First-principles data

triclinic Al4S4IClBr2 [P1] / HSE06+D3 / mean I NN distance 2.459 Å
monoclinic Ga2I3Br [C2] / rVV10 / mean I NN distance 2.622 Å / mean Br NN distance 2.561 Å